Computed values

CdMn3Se2Te2 in R3m, no. 160 (under 1 GPa) was studied in HSE06 hybrid DFT (remark: not the ground state), where its net magnetic moment equals 1.9 μB/atom.
CaTl2Bi2 in P63/mmc, no. 194 was studied in HSE06 hybrid DFT, where its elastic constant C33 equals 46.44 GPa, its elastic constant C44 equals 11.53 GPa, its Poisson's ratio (Hill average) equals 0.303, its longitudinal speed of sound in a polycrystal equals 2.430 km/s, its transverse speed of sound in a polycrystal equals 1.292 km/s and its elastic Debye temperature equals 129.7 K.